Within transition-state theory on r2SCAN+rVV10, the reaction Si-O + H2O → Si-OH + H-O of one molecule with one Si-O bond in amorphous SiO2 of ordinary density, built by bond switching (at one 1.6 Å bond picked as typical, with the attacked Si bonded to 4 O, and the leaving O to 2 Si at an angle of 156° to the bond) (remark: not checked against measurements; the glass is a bond-switching model; no tunnelling or back reaction) is found to have a log10(A/s⁻¹) at 900 °C (ZPE term included in A) of 11.8.
Within DFT (PBEsol), a 5-atom Pt cluster on bare monoclinic HfO2(-111) (lowest form found, unreacted with the surface) (remark: the same calculation in r2SCAN+rVV10 missed its lab check; rests on an intact structure that is metastable against reacting with the surface) is found to have an energy gain per atom on clustering of isolated adatoms (positive if clustering is favorable) of 1.34 eV and a detachment energy of one atom to an isolated adatom of 1.45 eV.
Within HSE06 (partly with r2SCAN force constants) + T-matrix and Boltzmann transport, a tungsten dopant on a silicon site in 4H-SiC (4H polytype, quasi-cubic (k) Si site, neutral, 2 unpaired electrons, 1e20 defects/cm³) (remark: the same calculation in r2SCAN missed its lab check; leaves out scattering by the defect's spin or reorientation; from a small supercell, whose images affect the defect strongly) is found to have an average phonon-defect scattering rate at 2 THz of 9.6 ns⁻¹, an average phonon-defect scattering rate at 3 THz of 210 ns⁻¹, an average phonon-defect scattering rate at 4 THz of 320 ns⁻¹, an average phonon-defect scattering rate at 6 THz of 61 ns⁻¹, an average phonon-defect scattering rate at 8 THz of 70 ns⁻¹ and an average phonon-defect scattering rate at 12 THz of 80 ns⁻¹.
one Co adatom on unpassivated Si(100) with buckled Si–Si dimers in a p(2×2) arrangement was studied in DFT (PBEsol) (remark: the same calculation in r2SCAN+rVV10 missed its lab check on metal adatoms; the adatom is metastable, as it's lower once it enters or rearranges the surface; it lies within the top layers, so is no ordinary adatom), where its adsorption energy referenced to the isolated gas-phase atom (negative if bound) equals -5.258 eV.
Within r2SCAN meta-GGA, an O atom (bonded to 3 In and 1 Zn; to 2 In and 1 Zn without the defect; 3.09 Å from the defect) at interstitial H (charge -1; as H on metal; nearest metals In at 1.8 Å, Ga at 2.8 Å, In at 3.1 Å, In at 3.1 Å and Zn at 3.2 Å) in low-density non-crystalline InGaZnO₄ (mass density 4.75 g/cm³) (remark: not checked against measurements; a learned potential made the glass; usually not the lowest form at this charge; without the cell's charged background, about 0.2 eV higher per unit of positive charge; with the core hole its sign may differ) is found to have an initial-state chemical shift of the O 1s binding energy from its mean in the defect-free film of 0.30 eV and a ΔEB(O 1s, initial state) with respect to the same site in the defect-free cell of 0.20 eV.
a free pair of neutral aluminum and hafnium atoms (lowest electronic state found, relative to the separate atoms) was studied in scalar-relativistic Hartree-Fock (remark: not checked against measurements), where its energy relative to the separated atoms at R = 0.6 Å equals 735.7 eV, its energy relative to the separated atoms at R = 0.7 Å equals 430.5 eV and its energy relative to the separated atoms at R = 0.8 Å equals 270.3 eV.
a regular Si-Si bond site with sulfur added near the interface between SiO₂ and a (001)-oriented Si substrate (model 2) (1.9 Å into the Si from interface 1) was studied in r2SCAN meta-GGA (remark: one site in one model; one charge is only metastable; the same calculation in HSE06 missed its lab check), where its (+2/+1) charge transition level above the Si VBM equals -0.41 eV.
the reaction Al(hfac)(CH3)2* → Al(CH3)2* + hfac* on Ru(0001) (hfac: hexafluoroacetylacetonate) was studied in harmonic transition-state theory on RPBE//rev-vdW-DF2 (remark: only an estimate, as no saddle converged; further bonds break past the saddle; the reactant is unbound in this method, so this means little), where its decadic logarithm of the forward rate coefficient in s⁻¹ at 200 °C equals 5.4, its decadic logarithm of the forward rate coefficient in s⁻¹ at 300 °C equals 6.9 and its decadic logarithm of the forward rate coefficient in s⁻¹ at 400 °C equals 8.1.